We ran r2SCAN on HSE06 geometries on the (Hᵢ–Si(C)) defect complex in 4H-SiC (P6₃mc, hexagonal) (4H polytype, charge 0, spin 1/2, on the hexagonal site of C, about Cs symmetry, nucleus: Si with 3 C at 1.87 Å and 1 Si at 2.15 Å, 2.5 Å from the atom with the most spin, mean of 2 alike) (remark: this charge is never the stable one) and found that its site spin magnetisation (Voronoi-cell integration) is 0.015 electrons.

When the (Zn(Si)–C(Si)) defect complex in Si (charge -1, spin 1/2, about Cs symmetry, nucleus: Si with 3 Si at 2.33 to 2.37 Å and 1 Zn at 2.51 Å, with the most spin, mean of 2 alike) is calculated with r2SCAN on HSE06 geometries, the site spin magnetisation (Voronoi-cell integration) is 0.184 electrons.